* C dangling bond (backed by three Si, a C adatom over a second-layer C) with added H near the interface of SiO2 on the polar faces of 4H-SiC, 0.4 Å into the amorphous SiO2 from interface 1, the Si face, (0001), of 4H-SiC against SiO2: HISS (remark: one site in one model; a lower structure may be missing; the same calculation in HSE06 missed its lab check) binding energy of H relative to a free H atom (positive if bound), charge state +1 before and after binding 1.92 eV, binding energy of H relative to a free H atom (positive if bound), charge state 0 before and after binding 4.68 eV, energy gain on capture of a neutral H atom from vacuum (Fermi level at the centre of the 4H-SiC gap, positive if exothermic) 3.68 eV, binding energy relative to an isolated H atom with the Fermi level at the conduction band minimum of 4H-SiC (positive = bound) 4.68 eV
* reaction Ir(EtCp)(CO)2(g) + 1/2 O3(g) → Ir(s) + cyclo[C(CHCH3)CHCHCHCH](g) + 2 CO(g) + 1/2 O2(g) + 1/2 H2O(g): CCSD(T) with measured sublimation enthalpies ΔHr at 298 K 0.08 eV